First-principles data

Within r²SCAN+U, NaLiNiF6 in #149 is found to have a crystal density of 3.24 g/cm3.
Within DFT-r2SCAN, ScTaC2 in #227 is found to have a crystal density of 8.87 g/cm3, an E_compound − E_competing phases of -37 meV per atom, a cohesive energy of 7.63 eV atom⁻¹ and an electronic DOS g(E_F) of 0.13 per eV per atom.
CsLi2PbCl5 in #123 was studied in r²SCAN+rVV10, where its crystal density equals 3.96 g/cm3, its E_compound − E_competing phases equals 8 meV per atom and its cohesive energy equals 3.48 eV atom⁻¹.
YTeCl in Pmmn was studied in DFT-r2SCAN, where its crystal density equals 4.05 g/cm3, its E_compound − E_competing phases equals 28 meV per atom and its cohesive energy equals 4.65 eV atom⁻¹.
Within r²SCAN+rVV10, NaZnPS4 in I-4 is found to have a crystal density of 2.51 g/cm3, an E_compound − E_competing phases of 32 meV per atom and a cohesive energy of 3.41 eV atom⁻¹.
Hg15O2 in #166 (non-spin-polarized) was studied in r²SCAN+rVV10, where its crystal density equals 12.64 g/cm3, its cohesive energy equals 1.05 eV atom⁻¹ and its electronic DOS g(E_F) equals 0.248 per eV per atom.
zinc blende cadmium telluride in #216 was studied in vdW-DF3-opt2, where its crystal density equals 5.69 g/cm3 and its E_compound − E_competing phases equals -232 meV per atom. Measurements on it find a density of 5.85 g/cm³ (cubic).
Be7NbO9F in #3 was studied in DFT (LDA), where its crystal density equals 3.76 g/cm3.